crystal  case  method  remark  result
Si(111) with a single bromine atom chemisorbed on each first-layer silicon atom  etch step (*Si)3SiBr + HCl(g) → (*Si)2SiBrCl + *SiH (HCl breaking the Si-Si back bond), supercell cross-section 1.15 nm²  transition-state theory on rev-vdW-DF2//r2SCAN+rVV10  r2SCAN+rVV10 missed its lab check on barriers  log₁₀[r(1 Torr, 25 °C)/s⁻¹] for reaction from the gas phase (r per free site) -52.4; log₁₀[r(1 Torr, 250 °C)/s⁻¹] for reaction from the gas phase (r per free site) -29.0; log₁₀[r(1 Torr, 600 °C)/s⁻¹] for reaction from the gas phase (r per free site) -16.5; common logarithm of the rate coefficient in s⁻¹ for crossing the barrier from the adsorbed state at 25 °C -46.4; common logarithm of the rate coefficient in s⁻¹ for crossing the barrier from the adsorbed state at 250 °C -22.1
bare siloxane-reconstructed α-quartz SiO2(0001)  etch step (*O)2SiF2 + HCl(g) → (*O)SiClF2 + *OH (HCl breaking the Si-O back bond; once the site has reacted with 2 HF), supercell cross-section 1.44 nm²  transition-state theory on HSE06-D3(BJ)//r2SCAN+rVV10 with a CCSD(T) cluster correction  r2SCAN+rVV10 missed its lab check on barriers  log₁₀[r(1 Torr, 25 °C)/s⁻¹] for reaction from the gas phase (r per free site) -19.5; log₁₀[r(1 Torr, 250 °C)/s⁻¹] for reaction from the gas phase (r per free site) -10.2; log₁₀[r(1 Torr, 600 °C)/s⁻¹] for reaction from the gas phase (r per free site) -5.1; common logarithm of the rate coefficient in s⁻¹ for crossing the barrier from the adsorbed state at 25 °C -13.7; common logarithm of the rate coefficient in s⁻¹ for crossing the barrier from the adsorbed state at 250 °C -3.1
hydrogen-passivated germanium (110) surface  reaction GeCl4(g) + H* → GeCl3* + HCl(g) (exchange with a surface group; the two bonds swap partners) at a surface Ge atom, periodic surface cell, 1.36 nm²  transition-state theory on rev-vdW-DF2//r2SCAN+rVV10  not checked against measurements  log10 of the gas-surface reaction rate in s⁻¹ per free site at a reactant gas pressure of 1 Torr and 300 °C -11.2; log10 of the gas-surface reaction rate in s⁻¹ per free site at a reactant gas pressure of 1 Torr and 400 °C -9.1; log10 of the gas-surface reaction rate in s⁻¹ per free site at a reactant gas pressure of 1 Torr and 500 °C -7.5; log10 of the rate coefficient in s⁻¹ for crossing the barrier out of the adsorbed state at 300 °C -2.3; log10 of the rate coefficient in s⁻¹ for crossing the barrier out of the adsorbed state at 400 °C 0.1; log10 of the rate coefficient in s⁻¹ for crossing the barrier out of the adsorbed state at 500 °C 1.9
β-Si3N4(0001) with 6.0 NH2 and 6.0 NH per nm²  reaction N-SiH(NH2)(NMe2)* + NH3 → N-SiH(NH2)2* + HNMe2 (co-reactant's ligand exchange; following N-H* + SiH(NMe2)3 → N-SiH(NMe2)2* + HNMe2 and then N-SiH(NMe2)2* + NH3 → N-SiH(NH2)(NMe2)* + HNMe2; the grafted Si is bonded to one NH of the surface), 1.50 nm² cell  transition-state theory on HSE06-D3(BJ)//r2SCAN+rVV10  r2SCAN+rVV10 missed its lab check on barriers  log10 of the pseudo-first-order rate constant (s⁻¹) for reaction of a free site with the gas at 1 Torr and 100 °C -13.0; log10 of the pseudo-first-order rate constant (s⁻¹) for reaction of a free site with the gas at 1 Torr and 200 °C -9.9; log10 of the pseudo-first-order rate constant (s⁻¹) for reaction of a free site with the gas at 1 Torr and 300 °C -7.9; log10 of the pseudo-first-order rate constant (s⁻¹) for reaction of a free site with the gas at 1 Torr and 400 °C -6.4; common logarithm of the rate coefficient in s⁻¹ for reaction from the adsorbed state at T = 100 °C -7.5; common logarithm of the rate coefficient in s⁻¹ for reaction from the adsorbed state at T = 200 °C -3.7